DFT results

PET-OMat-S (machine-learned potential) predicts that Ti2ZrC (P63/mmc) has a volume per atom of 16 Å^3/atom.
HSE predicts that Ba2IrHgN (P4/mmm, No. 123) has a density of electronic states g(E) within roughly 0.2 eV on either side of the Fermi level of 0.400 states/eV per atom.
r²SCAN predicts that SrFeCr2O8 (P-3m1, No. 164) has a volume per atom of 14 Å^3/atom.
GGA-PBEsol gives Cu2Ge2PBi3 (C2, No. 5) a density of electronic states g(E) within roughly 0.2 eV on either side of the Fermi level of 0.221 states/eV per atom.